MgPt2O6 [P-31m]
functional: r²SCAN
volume: 11.0 Å³/atom

LiHg2GaS4 [I-42m]
functional: r²SCAN
volume: 22.9 Å³/atom

KAgNiCl6 [P312]
functional: r2SCAN+U+rVV10
volume: 26.2 Å³/atom

C5H11NO2 [Pnma]
functional: r2SCAN+rVV10
volume: 7.5 Å³/atom

Cu8GeSe6 [Cc]
functional: r²SCAN
volume: 18.4 Å³/atom

C22H30MnN12O8 [P-1]
functional: r2SCAN+rVV10
volume: 9.0 Å³/atom

Rh2InSi [P4/mmm]
functional: r²SCAN
volume: 14.6 Å³/atom

Cs2Cr2UO9(NO3)2 [P-1]
functional: r²SCAN
volume: 17.3 Å³/atom